Computed values

Task: estimate the r2SCAN+rVV10 result for Ce-substituted Pca2₁ HfO2, 6.25% of cation sites ((001) film at +1% biaxial strain, one quasi-random Hf30Ce2O64 cell, uniform polarization reversal through the tetragonal structure) (remark: not checked against measurements; the tetragonal structure is distorted).
Answer: polarisation switching barrier 76.3 meV per formula unit, E_reversed − E_initial (dopants fixed in place) 3.3 meV per formula unit and spontaneous polarisation along c, taken as half the switched charge 48.4 μC/cm²

Task: estimate the r²SCAN result for wurtzite Al0.75Sc0.25N:Si with 6.25% cation-site substitution and 2.08% of cation sites vacant for charge compensation ((0001) film at +3% biaxial strain, one quasi-random Al32Sc12Si3N48 cell, lowest unconstrained path found for polarization reversal in 48 formula units) (remark: not checked against measurements).
Answer: polarisation switching barrier 49.1 meV per formula unit

Task: estimate the r²SCAN result for wurtzite GaN with Zn on 8.33% of the cation sites and Hf on 8.33% of the cation sites ((0001) film at +2% biaxial strain, one quasi-random Ga40Zn4Hf4N48 cell, uniform polarization reversal through the layered hexagonal structure) (remark: not checked against measurements).
Answer: polarisation switching barrier 362.1 meV per formula unit, E_reversed − E_initial (dopants fixed in place) -0.5 meV per formula unit and spontaneous polarisation along c, taken as half the switched charge 118.8 μC/cm²

Task: estimate the HSE06 on r2SCAN+rVV10 geometries result for Mg-substituted polar orthorhombic Hf0.5Zr0.5O2 with Mg on 6.25% of cation sites and 3.12% of the O sites vacant to compensate it ((111) film at +2% biaxial strain, one quasi-random Hf15Zr15Mg2O62 cell, uniform polarization reversal through the tetragonal structure) (remark: not checked against measurements; the tetragonal structure is distorted).
Answer: polarisation switching barrier 19.0 meV per formula unit

Q: What does r2SCAN+rVV10 give for Sc-substituted polar orthorhombic HfO2 with Sc on 12.5% of cation sites and 3.12% of the O sites vacant to compensate it ((001) film at +2% biaxial strain, one quasi-random Hf28Sc4O62 cell, uniform polarization reversal through the tetragonal structure) (remark: not checked against measurements; the tetragonal structure is distorted)?
A: The polarisation switching barrier is 73.6 meV per formula unit, the E_reversed − E_initial (dopants fixed in place) is 39.0 meV per formula unit and the spontaneous polarisation along c, taken as half the switched charge is 43.2 μC/cm².

Q: What does HSE06 on r2SCAN+rVV10 geometries give for (Mg, Mo)-codoped w-AlN with Mg on 37.5% and Mo on 12.5% of cation sites (stress-free, one quasi-random Al24Mg18Mo6N48 cell, lowest unconstrained path found for polarization reversal in 48 formula units) (remark: not checked against measurements; an electronic state is unsure; a structure has almost no gap, so the k-mesh may be too coarse; the saddle is unconfirmed; a structure wasn't relaxed in its final electronic state; sensitive to the k-mesh or electronic state)?
A: The polarisation switching barrier is 36.9 meV per formula unit.

Task: estimate the HSE06 on r2SCAN+rVV10 geometries result for polar orthorhombic (Pca21) HfO2 with La on 6.25% of the cation sites and compensating vacancies on 1.56% of the O sites ((001) film at +1% biaxial strain, one quasi-random Hf30La2O63 cell, lowest unconstrained path found for polarization reversal in 32 formula units) (remark: not checked against measurements).
Answer: polarisation switching barrier 35.9 meV per formula unit

Task: estimate the DFT-LDA result for wurtzite-type BeO with zinc substituted on 33.3% of the cation sites (stress-free, one quasi-random Be32Zn16O48 cell, uniform polarization reversal through the layered hexagonal structure) (remark: not checked against measurements).
Answer: polarisation switching barrier 280.9 meV per formula unit and E_reversed − E_initial (dopants fixed in place) 0.9 meV per formula unit